DFT results

* Ba₃Hf₂SnO₉ (P4/mmm, No. 123), substitutional N on the O site (site 2 of 4), 11.1% N substitution: SCAN net magnetic moment of the simulation cell (spin only) 1 μ_B, largest local spin magnetic moment μ_spin 0.605 μ_B